DFT results

Cr3N (P6322) by PBEsol -> density 7.14 g/cm³, energy above competing phases 28 meV/atom, states at Fermi level 0.90 per eV per atom
ordered Sn0.5Ge0.5Te (P2/m) by r2SCAN -> density 5.62 g/cm³, energy above competing phases 12 meV/atom, cohesive energy 3.07 eV/atom
gallium (Cmmm) by r2SCAN -> density 6.44 g/cm³, energy above competing phases 126 meV/atom, cohesive energy 2.71 eV/atom, states at Fermi level 0.37 per eV per atom; vs lab value: Ga (alpha (A11), Cmce): density = 5.91 g/cm³; Ga (orthorhombic, Cmce): cohesive energy = 2.81 eV per atom
Y2PSe (P4/mmm) by r²SCAN+rVV10 -> density 5.18 g/cm³, energy above competing phases 40 meV/atom, cohesive energy 5.76 eV/atom, states at Fermi level 0.29 per eV per atom
Th2FeB10 (Pbam) by r2SCAN -> density 7.90 g/cm³, energy above competing phases -57 meV/atom, cohesive energy 6.63 eV/atom, states at Fermi level 0.22 per eV per atom
La2Ti2O7 (P21) by SCAN -> density 5.79 g/cm³; vs lab value: density = 5.6 g/cm³
NaPtRhO4 (Pmmn) by r2SCAN -> density 7.05 g/cm³, cohesive energy 4.43 eV/atom
Lu2Cu2O5 (Pna21) by r2SCAN -> density 8.24 g/cm³, energy above competing phases 33 meV/atom, cohesive energy 5.86 eV/atom
Pt2Nb3O7 (Pmma) by r2SCAN -> density 7.87 g/cm³, energy above competing phases 143 meV/atom, cohesive energy 6.49 eV/atom, states at Fermi level 0.14 per eV per atom
Li2Mn3CoNi3Ga2Ge (Imm2) by r2SCAN -> density 7.15 g/cm³, cohesive energy 3.75 eV/atom, states at Fermi level 0.344 per eV per atom
RhIrSe3 (R3c) by r²SCAN+rVV10 -> density 9.38 g/cm³, energy above competing phases 32 meV/atom, cohesive energy 4.72 eV/atom
MgTe9 (C2) by r²SCAN+rVV10 -> density 5.84 g/cm³, cohesive energy 2.60 eV/atom